[PET-OMat-S (machine-learned potential)] Ca₂Si₃C in R32, rhombohedral, neutral carbon vacancy defect, 24-atom cell, from the pure elements: energy of formation = -0.69 eV
[r2SCAN+rVV10] Zr₃NbC₄ in R-3m, rhombohedral, neutral niobium on the zirconium site (site 2 of 2), 32-atom cell, from the pure elements (remark: doubtful: it includes the strain energy of another functional's geometry): energy of formation = 0.62 eV
[PET-OMat-S (machine-learned potential)] IGZO (InGaZnO₄) in R3m, rhombohedral, neutral indium vacancy defect, 28-atom cell, from the pure elements: energy of formation = 8.13 eV
[DFT-PBE] orthorhombic yttrium nickelate perovskite, neutral oxygen vacancy defect (5-fold site), 40-atom cell, from the pure elements: energy of formation = 2.37 eV